First-principles data

We ran r2SCAN ΔSCF on r2SCAN+rVV10 geometries on a surface Ir atom (bonded to 9 Ir, and to C and Co of the adsorbate; 0.2 Å above the adsorbate-free surface's top heavy atom) beside intact adsorbed CoCp2 on clean Ir(111) (coverage 0.98 × 10¹⁴ cm⁻²) (remark: its lab check passed, but had no case like this; partly dissociated, with a bond stretched by over 18%) and found that its core-level Ir 4f7/2 binding energy (from the Fermi level, calibrated to one measured line) is 60.52 eV, its core-level Ir 4f7/2 binding-energy shift (relative to the substrate's own line) is -0.29 eV, its initial-state part of the Ir 4f7/2 shift (relative to the substrate's own line) is -0.39 eV and its final-state (screening) part of the Ir 4f7/2 shift (relative to the substrate's own line) is 0.10 eV.